TiSn3S8 [R-3m], Sb_Sn, on 1 of 12 sublattice sites / PET-MAD-S 1.6 (machine-learned potential) / ΔE_sub: 0.7 eV
L10 AuCu, Ni_Cu, on 1 of 16 sublattice sites / GGA-PBE / ΔE_sub: 0.3 eV
SiGe [Pmm2], As_Ge (site 3 of 4), on 1 of 12 sublattice sites / DFT-LDA / ΔE_sub: 0.5 eV
SnSSe [C2], Sb_Se (site 2 of 2), on 1 of 8 sublattice sites / MACE-MPA-0 (machine-learned potential) / ΔE_sub: 1.3 eV
TaMoS2Se2 [P-6m2], Nb_Ta, on 1 of 4 sublattice sites / r²SCAN+rVV10 (remark: doubtful: it includes the strain energy of another functional's geometry) / ΔE_sub: -0.1 eV
Ba2HfPbO6 [P4/mmm], Sb_Pb, on 1 of 4 sublattice sites / GGA-PBE / ΔE_sub: -1.8 eV
SnSi3CGe3 [Pmm2], In_Sn, on 1 of 4 sublattice sites / GGA-PBEsol / ΔE_sub: -0.2 eV
Ti4Cu2O [F-43m], Zn_Cu (6-fold site), on 1 of 8 sublattice sites / DFT-LDA (remark: doubtful: it includes the strain energy of another functional's geometry) / ΔE_sub: -0.3 eV
Hg4ZnTe5 [Cm], As substituting for Te (site 5 of 5), 1 in 15 / GGA-PBE / ΔE_sub: 0.8 eV
ZrSnSe4 [P2/m], Nb_Sn, on 1 of 4 sublattice sites / PBE+D3(BJ) / ΔE_sub: -1.5 eV
Na9Sb2P [C2/m], S_Sb, on 1 of 4 sublattice sites / GGA-PBEsol / ΔE_sub: -0.4 eV
wurtzite silicon carbide, N_C, on 1 of 18 sublattice sites / DFT-LDA / ΔE_sub: -0.2 eV
AlTaO4 [I41md], Si substituting for Al, 1 in 6 / revPBE (remark: doubtful: it includes the strain energy of another functional's geometry) / ΔE_sub: 2.8 eV
GeSb2Se4, Cl substituting for Se (next to 3 Ge) in a sheet, 1 in 16 / GGA-PBEsol / ΔE_sub: -0.5 eV
ZnCdGe2P4 [I-4], In_Cd, on 1 of 4 sublattice sites / RPBE (remark: doubtful: it includes the strain energy of another functional's geometry) / ΔE_sub: 0.7 eV
InCuGa2O4 [P-6m2], Hg_Ga, on 1 of 8 sublattice sites / GGA-PBEsol / ΔE_sub: 5.7 eV
Ge6SiC [P3m1], Sn_Ge (site 5 of 6), on 1 of 24 sublattice sites / MACE-MPA-0 (machine-learned potential) / ΔE_sub: 0.5 eV
AlIn3As4 [P-43m], Zn substituting for Al, 1 in 4 / r²SCAN+D4+SOC (remark: doubtful: it includes the strain energy of another functional's geometry) / ΔE_sub: 1.1 eV
Al2Se3 [Cc], As substituting for Se (site 1 of 3), 1 in 18 / PBE+D3(BJ) (remark: doubtful: it includes the strain energy of another functional's geometry) / ΔE_sub: 1.9 eV
IrCo2NiSi4 [Pm], Fe_Co (site 1 of 2), on 1 of 8 sublattice sites / r²SCAN (remark: doubtful: it includes the strain energy of another functional's geometry) / ΔE_sub: 0.6 eV
Ga4ScAlN6 [Cm], S substituting for N (site 2 of 6), 1 in 18 / DFT-LDA (remark: doubtful: it includes the strain energy of another functional's geometry) / ΔE_sub: 3.3 eV
Co3PdGeSi3 [R3], Pb_Ge, on 1 of 4 sublattice sites / r²SCAN / ΔE_sub: 2.3 eV
SnGeSi6 [P-42m], Sb_Ge, on 1 of 4 sublattice sites / r²SCAN (remark: doubtful: it includes the strain energy of another functional's geometry) / ΔE_sub: 1.0 eV
edgarbaileyite (Hg6Si2O7), Ge_Si, on 1 of 4 sublattice sites / DFT-LDA (remark: doubtful: it includes the strain energy of another functional's geometry) / ΔE_sub: 4.0 eV
In4SeS3 [Pm], Br_Se, on 1 of 4 sublattice sites / GGA-PBEsol (remark: doubtful: it relaxed to a cell whose proportions differ from the given one's by over 8%) / ΔE_sub: 0.1 eV
Na2HCl [R-3m], Te substituting for Cl, under -0.8% of biaxial strain in the (0001) plane ({111} on the underlying cubic axes), 1 in 7 / GGA-PBE (remark: doubtful: it includes the strain energy of another functional's geometry) / ΔE_sub: 4.0 eV
Sc3GaN4 [Pm], O_N (next to 5 Sc), on 1 of 16 sublattice sites / MACE-MPA-0 (machine-learned potential) (remark: doubtful) / ΔE_sub: -3.0 eV
SrNbO3 [C2/m], N_O (4-fold site), on 1 of 18 sublattice sites / SevenNet-0 (machine-learned potential) / ΔE_sub: 2.4 eV
Si2GeN4 [P21/m], C_N (site 3 of 4), on 1 of 16 sublattice sites / r²SCAN (remark: doubtful: it includes the strain energy of another functional's geometry) / ΔE_sub: 3.1 eV
Ga3Al2As4Sb [Cm], Pb_Ga (site 3 of 3), on 1 of 9 sublattice sites / GGA-PBEsol (remark: doubtful) / ΔE_sub: 1.3 eV
B1 yttrium arsenide, P_As, on 1 of 16 sublattice sites / GGA-PBEsol / ΔE_sub: -0.2 eV
TaNbN [P31m], Cl_N (site 2 of 2), on 1 of 9 sublattice sites / r²SCAN (remark: doubtful) / ΔE_sub: 6.0 eV